Computed values

According to DFT (r2SCAN), V2Mg2CuO8 in P21/c, #14 (T = 300 K) has a cubic anharmonic force as a percentage of the harmonic force at classical thermal displacements of 16, a four-phonon share of heat-carrying phonon scattering in per cent of 6 and an off-diagonal contribution to lattice thermal conductivity in percent of 8.
At the DFT (r2SCAN) level, Mg3Sn in P63/mmc (at 300 K) shows a cubic anharmonic force as a percentage of the harmonic force at classical thermal displacements of 22, a four-phonon share of heat-carrying phonon scattering in per cent of 7 and an off-diagonal contribution to lattice thermal conductivity in percent of 17.
At the DFT (r2SCAN) level, 2-manganese tetraphosphide in P-1, #2 (T = 300 K) shows a cubic anharmonic force as a percentage of the harmonic force at classical thermal displacements of 11, a four-phonon share of heat-carrying phonon scattering in per cent of 3 and an off-diagonal contribution to lattice thermal conductivity in percent of 0.00.
According to r2SCAN+rVV10, PtMn2Se6 in C2/m, #12 (T = 300 K) has a cubic anharmonic force as a percentage of the harmonic force at classical thermal displacements of 18, a four-phonon share of heat-carrying phonon scattering in per cent of 5 and an off-diagonal contribution to lattice thermal conductivity in percent of 0.00.
According to DFT (r2SCAN), VZn2N3 in Cmc21, #36 (T = 600 K) has a cubic anharmonic force as a percentage of the harmonic force at classical thermal displacements of 23, a four-phonon share of heat-carrying phonon scattering in per cent of 13 and an off-diagonal contribution to lattice thermal conductivity in percent of 3.
According to DFT (r2SCAN), Na6O9S2 in Fm-3m, #225 (T = 300 K) has a cubic anharmonic force as a percentage of the harmonic force at classical thermal displacements of 15, a four-phonon share of heat-carrying phonon scattering in per cent of 22 and an off-diagonal contribution to lattice thermal conductivity in percent of 14.
At the DFT (r2SCAN) level, Al2Mg2BaN4 in Cm, #8 (T = 300 K) shows a cubic anharmonic force as a percentage of the harmonic force at classical thermal displacements of 14, a four-phonon share of heat-carrying phonon scattering in per cent of 4 and an off-diagonal contribution to lattice thermal conductivity in percent of 2.
At the r2SCAN+rVV10 level, Ga4InSb5 in R3m, #160 (T = 300 K) shows a cubic anharmonic force as a percentage of the harmonic force at classical thermal displacements of 17, a four-phonon share of heat-carrying phonon scattering in per cent of 21 and an off-diagonal contribution to lattice thermal conductivity in percent of 1.
According to DFT (r2SCAN), IrSiS in P21/c (at 600 K) has a cubic anharmonic force as a percentage of the harmonic force at classical thermal displacements of 17, a four-phonon share of heat-carrying phonon scattering in per cent of 5 and an off-diagonal contribution to lattice thermal conductivity in percent of 1.
At the DFT (r2SCAN) level, PtCaSr3O6 in R-3c, #167 (T = 300 K) shows a cubic anharmonic force as a percentage of the harmonic force at classical thermal displacements of 15, a four-phonon share of heat-carrying phonon scattering in per cent of 5 and an off-diagonal contribution to lattice thermal conductivity in percent of 7.
At the DFT (r2SCAN) level, ScCuOS in R-3m, #166 (T = 300 K) shows a cubic anharmonic force as a percentage of the harmonic force at classical thermal displacements of 18, a four-phonon share of heat-carrying phonon scattering in per cent of 14 and an off-diagonal contribution to lattice thermal conductivity in percent of 11.
At the r2SCAN+rVV10 level, hafnium tritelluride in P21/m, #11 (T = 600 K) shows a cubic anharmonic force as a percentage of the harmonic force at classical thermal displacements of 26, a four-phonon share of heat-carrying phonon scattering in per cent of 9 and an off-diagonal contribution to lattice thermal conductivity in percent of 5.